Simulation summary

An O atom (bonded to 1 Ga and 2 Zn; 3.29 Å from the defect) at an O vacancy holding one H (charge -1; as H on metal; the missing O was bonded to 4 Zn; nearest metals Zn at 1.7 Å, Zn at 2.0 Å, Zn at 2.3 Å, Zn at 2.7 Å and Zn at 3.3 Å) in amorphous Ga-Zn-O with Ga:Zn = 1:2 was studied in r²SCAN (remark: such values missed their lab check; a learned potential made the glass; it may ionize in a larger cell; metals trap two of the electrons, and in HSE06 such forms are almost never as stable as charge +1; includes a lasting rearrangement of the glass), where its ¹⁷O quadrupolar coupling constant C_Q equals 5.03 MHz and its asymmetry parameter of the nuclear quadrupole interaction equals 0.77.